Computed values

Calculations on ordered CaMg₁.₇₅Zn₀.₂₅ (Amm2) ((001)-plane biaxial strain: +2%, cell clamped out of plane) with PBE+D3(BJ) yield a D(E) averaged from about 0.4 eV below to about 0.4 eV above EF of 0.674 states/eV per atom. With DFT-LDA, we obtain for Al₂Ni₇Ge₂ (P-6m2) a D(E) averaged from about 0.4 eV below to about 0.4 eV above EF of 0.513 states/eV per atom. With DFT (r2SCAN), we obtain for Al₆N₅P (P3m1) (under biaxial strain of +1% in the (0001) plane) a D(E) averaged from about 0.4 eV below to about 0.4 eV above EF of 0.034 states/eV per atom, a strain-induced change in total energy of 2.463 meV/atom and an average in-plane stress (tensile positive) of 3.429 GPa. Calculations on PbGe₅ (C2/m) with WC yield a D(E) averaged from about 0.4 eV below to about 0.4 eV above EF of 0.189 states/eV per atom.